With r²SCAN+rVV10, we obtain for the WC(10-10)/CuCrO2(1-102) interface (remark: this method failed a lab check: work of separation) an interfacial work of separation of 2.44 J/m2. Calculations on the SmRh(111)/SrSn2As2(0001) interface with r²SCAN+rVV10 yield an interfacial work of separation of 2.00 J/m2, a shortest distance across the interface of 2.53 angstrom and a work function of the film minus that of the substrate of -0.01 eV. Calculations on AlGaSb2(001) with an Y5Sn3 overlayer with DFT-r2SCAN yield an interfacial energy of -0.27 J/m2. Calculations on the Pd3Tl–a-Al2O3 interface with DFT-r2SCAN (remark: a learned potential made the glass; this method failed a lab check: effective work function on HfO₂) yield a gate electrode EWF of 4.488 eV.